First-principles data

As measured, CdS (F-43m) has a band gap of 2.4 eV (zincblende, 300 K, direct).
Task: estimate the G0W0 from HSE06 result for zincblende CdS (start: HSE06).
Answer: smallest direct quasiparticle gap from G0W0 on top of HSE06 2.62 eV and minimum direct gap minus fundamental gap (G0W0 on HSE06) 0.00 eV

Q: What does r2SCAN+U give for Fe3InO6 (Ia-3, no. 206)?
A: The E_f is -1.71 eV atom⁻¹.

Q: What does r2SCAN+U+rVV10 give for PbTiO2 (P21/c, no. 14) (spin polarization neglected)?
A: The volumetric mass density is 7.62 g/cm3 and the DOS(EF) is 0.232 per eV per atom.

Q: What does r2SCAN+rVV10 give for BiSb2S5 (Imm2, no. 44)?
A: The total magnetic moment per atom is 0.00 μB per atom.

Task: estimate the r2SCAN+rVV10 result for Li4AsH (Cmc21, no. 36).
Answer: E_f -0.69 eV atom⁻¹

Q: What does r2SCAN+rVV10 give for SiTeO5 (I-4, no. 82)?
A: The calculated electronic band gap is 2.71 eV.

Task: estimate the DFT-HSE06 result for Ag3B7O13Cl (F-43c).
Answer: calculated electronic band gap 1.86 eV

Task: estimate the DFT-HSE06 result for Cd6TcO8 (Fm-3m).
Answer: calculated minimum direct band gap 1.01 eV

Q: What does r2SCAN+rVV10 give for Zn4PF5 (P1)?
A: The E_f is -1.98 eV atom⁻¹.

Q: What does r2SCAN+rVV10 give for Cu3Si2Bi3 (P1, no. 1)?
A: The volumetric mass density is 8.39 g/cm3, the energy above the lowest-energy combination of other phases is 65 meV atom⁻¹, the atomization energy per atom is 3.68 eV atom⁻¹ and the DOS(EF) is 0.21 per eV per atom.

Q: What does DFT-r2SCAN give for Ni3IrSb8 (P2/m, no. 10)?
A: The shear modulus of elasticity is 51 GPa and the E-modulus is 132 GPa.

Task: estimate the r2SCAN+U result for NaMg5Ni2O8 (Immm, no. 71).
Answer: E_f -2.38 eV atom⁻¹

Task: estimate the DFT-r2SCAN result for V(AsO3)(O2) (Cc).
Answer: low-frequency dielectric constant 8.2

Q: What does HSE06, on r2SCAN's cells give for CoRhO3 (R3c, no. 161)?
A: The HSE06 bandgap pressure coefficient dE_g/dP is 8.5 meV per GPa and the dE_g/d(ln V) (HSE06) is -2.22 eV.

Q: What does r2SCAN+rVV10 give for Ga2O(CN2)2 (Cmc21, no. 36)?
A: The volumetric mass density is 2.68 g/cm3, the energy above the lowest-energy combination of other phases is 243 meV atom⁻¹ and the atomization energy per atom is 5.21 eV atom⁻¹.

Task: estimate the DFT-r2SCAN result for CaCoCrWSe6 (P1, no. 1).
Answer: V/N 22.8 Å3/atom